{"compound": "C2 Sn1 Ti4 Zn1", "space_group": "#187", "method": "r2SCAN", "occupation n_3d per Ti atom": 2.9, "DOS-weighted average of E − E_F over occupied Ti 3d states [eV]": -2.25, "occupation n_3d per Zn atom": 10, "DOS-weighted average of E − E_F over occupied Zn 3d states [eV]": -6.72, "occupation n_5s per Sn atom": 1.4, "DOS-weighted average of E − E_F over occupied Sn 5s states [eV]": -7.77}